According to r²SCAN+rVV10, a neutral missing Y atom (v_Y) in Y2NiAl4Si2 (#139) (supercell size: 36 atoms) has a N(E) within ~0.4 eV of E_F of 0.305 states/eV per atom. At the DFT-r2SCAN level, a neutral Mo-on-Nb antisite in ZrNbMoN3 (P-3m1) (48-atom cell, from the pure elements) shows a formation enthalpy of 1.88 eV. According to DFT-PBEsol, Li substituting for Al in chalcopyrite AgAlSe2 (I-42d) (1 in 8) (remark: doubtful) has a total magnetization of the cell of 0.141 Bohr magnetons and a highest spin moment of any atom of 0.011 Bohr magnetons. At the PBEsol+SOC level, Zr2Co3Al(10-10) (#194) (4.4 Å slab) shows a net spin moment of 0.24 μ_B/atom. According to MVS, LiSrBi(1 0 0) (#129) (4.8 Å slab) has a CBM depth below vacuum of 1.91 eV. According to DFT-PBEsol, Ba5Ca (#189) has an incompressibility of 9 GPa. At the WC level, Au2Sb(0001) (#194) (17.1 Å slab) shows a calculated energy gap of 0.00 eV. At the DFT-PBEsol level, Ta6Mo (R-3) shows an atomic volume of 17.3 Å3/atom.